Calculations on MoOBr3Cl (space group P1) with rev-vdW-DF2 yield a ΔH$_{mix}$ relative to MoOBr$_4$ (I4) and MoOCl$_4$ (I4) of 1.652 meV/atom.